{"compound": "HfSiO₄ (hafnium(IV) silicate)", "space_group": "#141", "system": "fluorine–vacancy complex (F_{O}–V_{Hf}), charge -3, Cs symmetry, atom: the defect's F, with 1 Si and 1 Hf as neighbours", "method": "DFT (r2SCAN)", "∠Si–F–Hf [deg]": 98}